At the r²SCAN level, a (101) slab of Ga2Ni4Sr [No. 140] (film thickness 5.2 Å) shows a surface energy of 1.22 J m⁻².

According to r²SCAN, neutral O_i in Ga7LaZn5 [No. 5] (26-site supercell, all Δμ = 0 relative to the elemental phases) has a ΔEf of -2.16 eV.

According to HSE, a (100) slab of CaCu2GeS4 [No. 121] (film thickness 11.6 Å) has a mean nearest-neighbour distance of 2.299 Å, a film thickness (nucleus to nucleus) of 11.33 Å and a shortest nearest-neighbor distance of 2.211 Å.

At the r²SCAN level, N_C (next to 1 Si and 3 Ti) in C5Si3TiW [No. 156] (substituted fraction x = 1/20) shows an a-axis lattice constant of 3.121 Å, a unit-cell edge length c of 13.45 Å, an average distance from the impurity site to the 4 nearest atoms of 1.936 Å and a ΔV/V (per-atom volumes) of -0.631 %.

According to vdW-DF-cx, tetragonal dimagnesium titanate (remark: doubtful: it includes the strain energy of another functional's geometry) has a formation enthalpy of -3.12 eV per atom. In experiments on Mg2TiO4 (Fd-3m), the formation enthalpy is -2163.3 kJ/mol (298 K).

According to N12, a (11-20) slab of AgCuInPd2 [No. 160] (film thickness 4.3 Å) has an electronic DOS in a window of about ±0.2 eV centered on the Fermi energy of 0.652 states/eV per atom.

According to r²SCAN, S_Se in AsP2SeY4 [No. 10] (substituted fraction x = 1/4) has a substitution energy of -0.38 eV.

At the GGA-PBEsol level, P substituting for S (site 3 of 4) in ZrVS4 [Pc] (1 in 16) shows an a-axis lattice constant of 5.900 Å, a unit-cell edge length b of 5.984 Å, a unit-cell edge length c of 6.186 Å, an average distance from the impurity site to the 4 nearest atoms of 2.558 Å and a ΔV/V (per-atom volumes) of -1.259 %.

According to r²SCAN, a (110) slab of Au5Cu4Ge [No. 123] (film thickness 6.6 Å) has a work function Φ of 4.95 eV.

According to r2SCAN+D3(BJ), Se_Te (6-fold site) in a sheet of ordered As2S1.5Te1.5 (substituted fraction x = 1/6) (remark: doubtful) has a valence band maximum below the vacuum level of 6.05 eV.

At the MS-B86bl level, Cr substituting for Mn in PdBi2MnO6 [R3] (1 in 4) (remark: not the ground state; doubtful: the moment doesn't fit the electron count, so bands are partly filled on this k-mesh) shows a total magnetization of the cell of 10.26 Bohr magnetons and a largest single-site spin moment (m_max) of 3.001 Bohr magnetons.

According to GGA-PBEsol, neutral V_As (site 2 of 3) in AlAs3Ga5P3 [No. 156] (36-site supercell, all Δμ = 0 relative to the elemental phases) (remark: doubtful) has a ΔEf of 3.05 eV.

According to r²SCAN, H3Lu3SeTe2 [No. 155] has a formation enthalpy of -1.30 eV per atom.

At the vdW-DF-cx level, a neutral Sr interstitial in SrLaGa2 [P-1] (32-atom cell) shows an electronic DOS in a window of about ±0.4 eV centered on the Fermi energy of 0.766 states/eV per atom.

According to HSE, the (010) surface of MgCN2 [Pnma] (6.5 Å film) has a computed minimum direct band gap of 5.055 eV.

According to HISS, a (100) slab of Ag2GeMgSe4 [No. 82] (film thickness 5.9 Å) has a computed minimum direct band gap of 3.104 eV.